DFT results

PBE+D3(BJ) predicts that a P dopant on a Se site (site 2 of 3) in In3GaSe3S (P3m1) (under -1.5% of biaxial strain in the (0001) plane (on the ordered crystal's own axes), 1 in 12) (remark: doubtful: the moment doesn't fit the electron count, so bands are partly filled on this k-mesh) has a net spin moment of the cell of 0.557 μB and a largest spin moment on one atom of 0.061 μB.
WC predicts that a neutral Ba vacancy defect in Ba2CuO2Br (R-3m) (24-atom cell) has a net spin moment of the cell of 2 μB and a largest spin moment on one atom of 0.276 μB.
DFT (PBE) gives Ni substituting for Cu in CuInPI (I212121) (1 in 8) (remark: doubtful) a net spin moment of the cell of 0.260 μB and a largest spin moment on one atom of 0.127 μB.
DFT (PBE) gives an Al dopant on a Si site (site 2 of 2) in HfZrSi2O8 (I-4m2) (1 in 6) (remark: doubtful) a net spin moment of the cell of 0.000 μB and a largest spin moment on one atom of 0.000 μB.
DFT (PBEsol) predicts that Mg substituting for Al (site 3 of 3) in GaAl5N6 (R3) (1 in 20) (remark: doubtful: the moment doesn't fit the electron count, so bands are partly filled on this k-mesh) has a net spin moment of the cell of 0.787 μB and a largest spin moment on one atom of 0.074 μB.
r2SCAN meta-GGA gives a neutral P vacancy defect (site 1 of 5) in In4AlP5 (Cm) (30-atom cell) (remark: doubtful: the moment doesn't fit the electron count, so bands are partly filled on this k-mesh) a net spin moment of the cell of 0.625 μB and a largest spin moment on one atom of 0.058 μB.
RPBE gives a neutral Zn vacancy defect (site 5 of 5) in MgZn5O6 (Cm) (36-atom cell) a net spin moment of the cell of 1.958 μB and a largest spin moment on one atom of 0.295 μB.
DFT (PBE) gives a Ce dopant on a Lu site in Cs2LiLuCl6 (Fm-3m) (1 in 4) a net spin moment of the cell of 1 μB and a largest spin moment on one atom of 0.989 μB.
r2SCAN+D3(BJ) gives an I dopant on a Se site in Hf2ZrS5Se (P3m1) (1 in 4) (remark: doubtful) a net spin moment of the cell of 0.318 μB and a largest spin moment on one atom of 0.036 μB.
DFT (PBEsol) gives a Hf dopant on an In site (site 1 of 2) in InAlSb2 (Cm) (25% Hf) (remark: doubtful) a net spin moment of the cell of 0.350 μB and a largest spin moment on one atom of 0.160 μB.
MS2 gives a neutral As vacancy defect (site 2 of 2) in Al4PSbAs2 (I-4) (32-atom cell) a net spin moment of the cell of 1 μB and a largest spin moment on one atom of 0.037 μB.
r2SCAN meta-GGA predicts that a neutral Si vacancy defect in SnSiO4 (P-421m) (24-atom cell) has a net spin moment of the cell of 4 μB and a largest spin moment on one atom of 0.598 μB.
DFT (PBEsol) gives a Pb dopant on an In site in InGaAl2O6 (Cm) (1 in 4) a net spin moment of the cell of 0.926 μB and a largest spin moment on one atom of 0.230 μB.
vdW-DF-cx predicts that a Cd dopant on a Ga site (site 2 of 2) in ScGa2AlO6 (R3) (1 in 8) (remark: doubtful) has a net spin moment of the cell of 1 μB.
DFT (PBE) gives Se substituting for N in AlN (F-43m) (1 in 27) (remark: doubtful) a net spin moment of the cell of 0.391 μB and a largest spin moment on one atom of 0.002 μB.
DFT (PBEsol) gives a Ta dopant on a Ti site in Ti3MnO8 (P63mc) (1 in 6) a net spin moment of the cell of 7 μB and a largest spin moment on one atom of 3.482 μB.
WC predicts that a Zn dopant on a B site in calcite-type AlBO3 (1 in 8) has a net spin moment of the cell of 1 μB and a largest spin moment on one atom of 0.124 μB.
r2SCAN+rVV10 predicts that an O dopant on a F site in PbF2 (R-3m) (under -3% of biaxial strain in the (111) plane, 1 in 16) has a net spin moment of the cell of 1 μB and a largest spin moment on one atom of 0.432 μB.
WC gives a vanadium dopant on a Ti site in BaTiO3 (Pm-3m) (25% V) a net spin moment of the cell of 0.906 μB and a largest spin moment on one atom of 0.690 μB.
r2SCAN meta-GGA predicts that a neutral K vacancy defect in K2PtF6 (P-3) (27-atom cell) has a net spin moment of the cell of 1 μB and a largest spin moment on one atom of 0.175 μB.
DFT (PBEsol) gives a Mn dopant on a Ni site in D03 Fe3Ni (1 in 8) (remark: doubtful) a net spin moment of the cell of 68.07 μB.
DFT (PBE) predicts that a Mn dopant on a Zn site in CdZnTe2 (R3m) (14.3% Mn) has a net spin moment of the cell of 5.001 μB and a largest spin moment on one atom of 4.221 μB.
DFT (PBE) predicts that Sb substituting for Si in 3C-SiC (F-43m) (1 in 27) (remark: doubtful) has a net spin moment of the cell of 0.259 μB and a largest spin moment on one atom of 0.001 μB.
DFT (PBE) predicts that a Bi dopant on a Hf site (5-fold site) in HfC (P63mc) (1 in 16) (remark: doubtful: the moment doesn't fit the electron count, so bands are partly filled on this k-mesh) has a net spin moment of the cell of 0.555 μB and a largest spin moment on one atom of 0.055 μB.